First-principles data

ordered InP0.25Sb0.75 (Amm2) by PET-OMAD-S (machine-learned potential) (remark: without LO-TO splitting) → highest optical phonon frequency at Γ 278 cm^-1
Ta2Nb2Pt (Cm) by r²SCAN → cell volume per atom 17.4 Å³ per atom
ordered V5In0.5Ga0.5 (C2/m) by r²SCAN → cell volume per atom 14.0 Å³ per atom
HgSnAsSb (R3m) by PET-OMat-S (machine-learned potential) → K_0 36 GPa
CaInFeF6 (P312) by r²SCAN → Debye characteristic temperature from elastic data 208.2 K
ordered Cd0.5Zn0.5Sn0.5Ge0.5O2 (Pm) by r²SCAN (remark: without LO-TO splitting) → highest optical phonon frequency at Γ 617 cm^-1
half-Heusler NbIrGe by evGW0@PBEsol → computed band-gap energy 0.99 eV
TaNbWZn (I4/mmm) by HSE → cell volume per atom 16.5 Å³ per atom
Ca2SrZr2O7 (I4/mmm) by MACE-MPA-0 (machine-learned potential) → formation energy per atom -3.25 eV atom⁻¹
InGa3Al2N6 (Pmm2) by DFT-LDA → formation energy per atom -0.92 eV atom⁻¹
ordered Rb0.5K0.5TlBrCl (P2/m) by HSE → density ρ 4.272 g/cm^3, average nearest-neighbor distance 3.313 Å, a 8.156 Å, cell parameter along the b axis 4.724 Å, unit-cell edge length c 8.156 Å, conventional unit cell angle β 109.1 deg
Ru2NiAl3 (P-3m1), at 2.5 GPa by r²SCAN → relative volume variation -1.169 %